DFT results

We ran transition-state theory on r²SCAN+rVV10 on the reaction O-H* + AlH3(NMe3) → O-AlH2(NMe3)* + H2 (AlH3(NMe3) = trihydrido(trimethylamine)aluminium) at a full inhibitor layer of (dimethylamino)trimethylsilane (bound by SiMe3(NMe2) + H* → SiC3H9* + C2H7N; 2.8 per nm²), less one molecule per cell, on non-crystalline SiO<sub>2</sub> with 4.1 surface OH groups per square nanometer (lateral cell area 1.45 nm², under 10 Pa of gas) (remark: not checked against measurements; one patch of a glass that a learned potential made; the slab has a lower form; with estimated vibrations) and found that its log10 of the net rate per site in s⁻¹ at 150 °C, for this reaction in the absence of competing ones is -2.6, its log10 of the net rate per site in s⁻¹ at 250 °C, for this reaction in the absence of competing ones is -2.3 and its log10 of the net rate per site in s⁻¹ at 350 °C, for this reaction in the absence of competing ones is -2.1.

When the reaction O-H* + Hf(MeCp)2Me2 → O-Hf(MeCp)2Me* + CH4 (Hf(MeCp)2Me2 = dimethylbis(methylcyclopentadienyl)hafnium) at a full inhibitor layer of acetylacetone (enol) (bound by Hacac + OH* → C5H7O2* + H2O; 3.3 per nm²) on amorphous HfO2 with 6.7 OH per nm² (1.19 nm² cell, gas at 10 Pa) is calculated with transition-state theory on r²SCAN+rVV10 (remark: not checked against measurements; from a constrained structure, not a true saddle; one patch of a glass that a learned potential made; the final products' energy is unknown; with estimated vibrations), the log10 of the net rate per site in s⁻¹ at 150 °C, for this reaction in the absence of competing ones is -38.6, the log10 of the net rate per site in s⁻¹ at 250 °C, for this reaction in the absence of competing ones is -31.8 and the log10 of the net rate per site in s⁻¹ at 350 °C, for this reaction in the absence of competing ones is -27.2.

We ran transition-state theory on r²SCAN+rVV10 on the reaction [C4H9S]* + Hf(OiPr)4 → OiPr* + [C4H9S]Hf(OiPr)3 (Hf(OiPr)4 = tetraisopropoxohafnium) at a full inhibitor layer of butanethiol (bound by BuSH → C4H9S* + ½ H2; 6.1 per nm²), less one molecule per cell, on clean Cu(111) surface (lateral cell area 1.48 nm², under 10 Pa of gas) (remark: not checked against measurements; a higher saddle may lie on the way; a surface atom is drawn up, over an unknown barrier; an inhibitor lifts off the surface, over an unknown barrier; from a constrained structure, not a true saddle; the separated products may be too high; the true top may be higher; with estimated vibrations) and found that its log10 of the net rate per site in s⁻¹ at 150 °C, for this reaction in the absence of competing ones is -30.0, its log10 of the net rate per site in s⁻¹ at 250 °C, for this reaction in the absence of competing ones is -24.9 and its log10 of the net rate per site in s⁻¹ at 350 °C, for this reaction in the absence of competing ones is -21.5.

When the reaction Mo(CO)6 → Mo(CO)5* + CO* at a full inhibitor layer of thiophene (bound by thiophene → C4H3S* + ½ H2; 3.9 per nm²) on clean (100)-oriented TiN surface (lateral cell area 1.78 nm², under 10 Pa of gas) is calculated with transition-state theory on rev-vdW-DF2//r²SCAN+rVV10 (remark: not checked against measurements; from a constrained structure, not a true saddle; its electronic state is in doubt; the final products' energy is unknown; the inhibitors move aside, over an unknown barrier; with estimated vibrations), the log10 of the net rate per site in s⁻¹ at 150 °C, for this reaction in the absence of competing ones is -30.2, the log10 of the net rate per site in s⁻¹ at 250 °C, for this reaction in the absence of competing ones is -24.8 and the log10 of the net rate per site in s⁻¹ at 350 °C, for this reaction in the absence of competing ones is -21.1.

When the reaction Ta(NtBu)(NMe2)3 → C10H26N4Ta* + H* (by C-H scission; Ta(NtBu)(NMe2)3 = (tert-butylimido)tris(dimethylamido)tantalum) at a full inhibitor layer of butanethiol (bound by BuSH → C4H9S* + ½ H2; 6.1 per nm²), less one molecule per cell, on clean W(110) surface (lateral cell area 1.48 nm², under 10 Pa of gas) is calculated with transition-state theory on rev-vdW-DF2//r²SCAN+rVV10 (remark: not checked against measurements; from a constrained structure, not a true saddle; the final products' energy is unknown; the reference layer relaxed to a lower form; with estimated vibrations), the log10 of the net rate per site in s⁻¹ at 150 °C, for this reaction in the absence of competing ones is -37.2, the log10 of the net rate per site in s⁻¹ at 250 °C, for this reaction in the absence of competing ones is -31.4 and the log10 of the net rate per site in s⁻¹ at 350 °C, for this reaction in the absence of competing ones is -27.5.